crystal, space group, theory, energy above hull [meV/atom], cohesive energy [eV/atom], density [g/cm³]
Cu3MnS4, P-43m, r2SCAN, 38, 3.80, 3.94